ZnBa2AsSb (Cmc2_1, No. 36) | N12-SX | calculated smallest direct gap: 1.167 eV
SnTeS4 (P-1) | vdW-DF-cx | calculated smallest direct gap: 0.914 eV
Al7PAs6 (R3m) | r2SCAN | calculated smallest direct gap: 2.540 eV
In5PAs4 (Imm2), +0.75% biaxial strain in the (100) plane | r2SCAN (remark: doubtful: the gap is so narrow that the bands may be crossed or inverted) | calculated smallest direct gap: 0.134 eV
PbSe (I4/mmm) | HSE06 | calculated smallest direct gap: 1.692 eV | median energy of the optical transitions: 3.478 eV [lab value: PbSe (rocksalt, Fm-3m): smallest direct gap 0.29 eV (300 K)]
HfAl2ZnN4 (Pm, No. 6) | r2SCAN | calculated smallest direct gap: 2.961 eV
C2H16Ga9N (P2_1, No. 4) | HSE06+D3(BJ) | calculated smallest direct gap: 2.437 eV
Ti3Hf3S2Se10 (Cm, No. 8), lattice parameters set to Hf3Zr3S2Se10 values | HSE06+D3(BJ) | calculated smallest direct gap: 0.883 eV